DFT results

With AM05, we obtain for LuYLa2O6 in P3m1 (+0.5% [0001] uniaxial strain) a directionally averaged hole effective mass (harmonic mean) of 1.099 m₀.

With mBJ, we obtain for SrPbTi2O6 in Pmm2 (remark: doubtful) a directionally averaged hole effective mass (harmonic mean) of 1.579 m₀.

With DFT (PBE), we obtain for Ga2Al5As7 in C2 (+3% biaxial strain in the (100) plane, other dimensions held) a directionally averaged hole effective mass (harmonic mean) of 0.155 m₀.

Calculations on MnNaAs in P4/nmm with DFT (LDA) (remark: doubtful: the gap is so narrow that the bands may be inverted) yield a directionally averaged hole effective mass (harmonic mean) of 0.366 m₀.

Calculations on wurtzite aluminium nitride in P6_3mc (biaxially strained by -1.6% in the (10-10) plane) with r²SCAN+D3(BJ) yield a directionally averaged hole effective mass (harmonic mean) of 0.691 m₀, a strain energy of 7.188 meV per atom and an average in-plane stress (tensile positive) of -7.077 GPa.

With RPBE, we obtain for ZrSn2S6 in P-3m1 (remark: doubtful) a directionally averaged hole effective mass (harmonic mean) of 0.818 m₀.

With DFT (r2SCAN), we obtain for Hf2S3Te in Ima2 (remark: doubtful: the gap is so narrow that the bands may be inverted) a directionally averaged hole effective mass (harmonic mean) of 0.359 m₀.

With PBE+D3(BJ), we obtain for Ga2Al2P3As in Pm a directionally averaged hole effective mass (harmonic mean) of 0.232 m₀.

With DFT (PBEsol), we obtain for Zn4GeSiO8 in I-4 (+4.5% uniaxial strain along [100], other dimensions held) (remark: doubtful) a directionally averaged hole effective mass (harmonic mean) of 3.247 m₀.

Calculations on ordered GaSe0.5S0.5 in P6_3mc (+1.5% biaxial (0001) strain at constant perpendicular cell length) with DFT (r2SCAN) yield a directionally averaged hole effective mass (harmonic mean) of 0.355 m₀.

Calculations on ZrHgN2 in R-3m with WC yield a directionally averaged hole effective mass (harmonic mean) of 0.562 m₀.

With TPSS, we obtain for Al3ScO6 in P-3m1 (pressurized to 4 GPa) a directionally averaged hole effective mass (harmonic mean) of 0.809 m₀.

Calculations on ordered W0.5Mo0.5Se2 in P-6m2 (biaxially strained by -1.6% in the (0001) plane) with PBE+D3(BJ) yield a directionally averaged hole effective mass (harmonic mean) of 1.006 m₀, a strain energy of 7.645 meV per atom and an average in-plane stress (tensile positive) of -3.865 GPa.

With DFT (r2SCAN), we obtain for TiLaNO2 in Pmma (pressurized to 15 GPa) a directionally averaged hole effective mass (harmonic mean) of 0.477 m₀.

With DFT (PBE), we obtain for ordered InGa0.5Al0.5O3 in R3 (+1.5% [0001] uniaxial strain) a directionally averaged hole effective mass (harmonic mean) of 1.737 m₀, a strain energy of 1.672 meV per atom and a uniaxial stress (tension positive) of 3.423 GPa.

Calculations on ordered Cd0.25Zn0.75S0.875Se0.125 in Cm (+1.5% biaxial (010) strain at constant perpendicular cell length) with DFT (PBEsol) yield a directionally averaged hole effective mass (harmonic mean) of 0.406 m₀, a strain energy of 4.261 meV per atom and an average in-plane stress (tensile positive) of 2.351 GPa.

With GLLB-SC, we obtain for a two-dimensional crystal of SnZrS4 (+2% in-plane uniaxial strain perpendicular to the shortest lattice vector) a directionally averaged hole effective mass (harmonic mean) of 0.412 m₀.

With WC, we obtain for Ag4NaBr5 in C2/m (remark: doubtful) a directionally averaged hole effective mass (harmonic mean) of 0.647 m₀.

Calculations on PbMgO2 in Amm2 (-1.5% biaxial (010) strain at constant perpendicular cell length) with DFT (PBEsol) yield a directionally averaged hole effective mass (harmonic mean) of 0.650 m₀, a strain energy of 5.064 meV per atom and an average in-plane stress (tensile positive) of -3.585 GPa.

Calculations on Zn5HgSe2Te4 in P3m1 with DFT (PBE) yield a directionally averaged hole effective mass (harmonic mean) of 0.169 m₀.

With LAK, we obtain for InTl2I3 in Cmmm (pressurized to 4.5 GPa) a directionally averaged hole effective mass (harmonic mean) of 0.276 m₀.

Calculations on AgLi4Cl5 in R-3m with DFT (LDA) yield a directionally averaged hole effective mass (harmonic mean) of 2.286 m₀.

With DFT (PBEsol), we obtain for SnSi6Ge7 in R3 (+1.6% biaxial (0001) strain at constant perpendicular cell length) a directionally averaged hole effective mass (harmonic mean) of 0.111 m₀ and an average in-plane stress (tensile positive) of 2.893 GPa.

Calculations on hafnium(IV) silicate in I4_1/amd with DFT (PBE) yield a directionally averaged hole effective mass (harmonic mean) of 2.393 m₀.